Calculations on Sr2AsCl (R-3m, #166) with r²SCAN yield an elastic Debye temperature of 236.6 K.
Calculations on the V-Pd-Au compound V2PdAu (P4/mmm, #123) with HSE06 yield an elastic Debye temperature of 397.1 K.
With HSE06, we obtain for Mg3In2O6 (R3m) an elastic Debye temperature of 480.4 K.
Calculations on Sn3Si6C (Imm2) with PET-OMAD-S (machine-learned potential) yield an elastic Debye temperature of 352.1 K.
With HISS, we obtain for NaIrS2 (sodium iridium sulfide) (P-3m1, #164) an elastic Debye temperature of 339.2 K.
With r²SCAN, we obtain for Pb4CdS2Se3 (R-3m) (on the lattice of Pb4MgS2Se3) an elastic Debye temperature of 204.4 K.
Calculations on Rb4CdAs2 (rubidium cadmium arsenide) (R-3m, #166) with r²SCAN yield an elastic Debye temperature of 132.3 K.
With LDA, we obtain for AlPd2Cu (P4/mmm) an elastic Debye temperature of 417.2 K.
With PBEsol, we obtain for the Li-Ag compound LiAg4 (Immm, #71) an elastic Debye temperature of 227.4 K.
With r²SCAN, we obtain for RbNaBa2P2 (rubidium sodium barium phosphide) (P-4m2, #115) an elastic Debye temperature of 172.4 K.
Calculations on ZrCdAl2 (P4/mmm) (on the lattice of ZrGaAl2) with HSEsol+SOC yield an elastic Debye temperature of 495.9 K.
Calculations on the Ti-Ni-Pb compound TiNiPb (Cmcm, #63) with PET-OMat-S (machine-learned potential) yield an elastic Debye temperature of 262.0 K.